{"formula": "SrCuTeF", "sg": "P4/nmm", "case": "under uniaxial strain of +1.2% in the [100] direction", "xc": "r2SCAN+SOC", "strain energy per atom [meV per atom]": 0.797, "applied uniaxial stress (σ > 0 for tension) [GPa]": 1.024}